Simulation summary

We ran r2SCAN+rVV10 on a free-standing (011) film of 8 cation layers cut from polar orthorhombic (Pca21) HfO2 (polar axis c, with 1 × (F⁻ added on the positive face and O replaced by F on the negative face) per 37 Å² cell) (remark: not checked against measurements) and found that its interlayer relaxation between cation layers 7 and 8 relative to the bulk (numbered from the positive polar surface) is -9.7 %.

When an isolated slab with 8 metal-atom layers built from bulk ferroelectric Pca21 Hf0.5Zr0.5O2 in the (101) orientation ([001] polar axis, layer-by-layer Hf/Zr ordering, biaxial strain ε = +1.5%, adsorbate-free) is calculated with r2SCAN+rVV10 (remark: this method missed its lab check; it may have no barrier to the lower form; only metastable), the interlayer relaxation between cation layers 7 and 8 relative to the bulk (numbered from the positive polar surface) is -14.6 %.

We ran r2SCAN+rVV10 on a free-standing (111) film of 10 cation layers cut from polar orthorhombic (Pca21) ZrO2 (polar axis c, with 1 × (F⁻ added on the positive face and O replaced by F on the negative face) per 46 Å² cell) (remark: not checked against measurements) and found that its interlayer relaxation between cation layers 7 and 8 relative to the bulk (numbered from the positive polar surface) is 0.0 %, its interlayer relaxation between cation layers 8 and 9 relative to the bulk (numbered from the positive polar surface) is 0.2 % and its interlayer relaxation between cation layers 9 and 10 relative to the bulk (numbered from the positive polar surface) is -0.4 %.